DFT results

Crystal  Space group  System  Functional  Remark  Substitution energy [eV]
AgW₄  I4/m  substitutional Cu on the Ag site, on 1 of 5 sublattice sites  hybrid DFT (HSE06)  -  -0.8
Al₄AuPt  P4/mmm  substitutional Pb on the Al site, on 1 of 16 sublattice sites  PET-MAD-S 1.6 (machine-learned potential)  -  1.6
ferroelectric NbLiO₃  -  substitutional Rh on the Nb site, on 1 of 8 sublattice sites  hybrid DFT (HSE06)  doubtful: it includes the strain energy of another functional's geometry  9.2
wurtzite BN  -  substitutional As on the B site, on 1 of 36 sublattice sites  hybrid DFT (HSE06)  doubtful: this method may have relaxed the cell to another structure than the given one  12.5
rocksaline MoMgN₂  -  substitutional Ga on the Mg site, on 1 of 8 sublattice sites  SevenNet-0 (machine-learned potential)  -  2.3
RhZnMgO₄  Imma  substitutional In on the Zn site, on 1 of 4 sublattice sites  DFT (r2SCAN)  -  -0.8
In₃Ni₂  P3̄m1  substitutional vanadium on the Ni site, on 1 of 12 sublattice sites  hybrid DFT (HSE06)  -  1.0
La3TiBi5  P63/mcm  K substituting for La, 1 in 12  DFT (PBEsol)  -  1.9
Ni2GaGeO6  R3  Fe substituting for Ga, 1 in 4  DFT (r2SCAN)  -  1.1
Cd5S3Se2  C2  Ag substituting for Cd (site 1 of 3), 1 in 15  hybrid DFT (HSE06)  doubtful: it includes the strain energy of another functional's geometry  2.5
cubic Al₃Ti  -  substitutional Cu on the Ti site, on 1 of 8 sublattice sites  MACE-MPA-0 (machine-learned potential)  -  1.6
Ta2NbWS8  P3m1  Se substituting for S (site 4 of 8), 1 in 32  hybrid DFT (HSE06)  doubtful: it includes the strain energy of another functional's geometry  0.2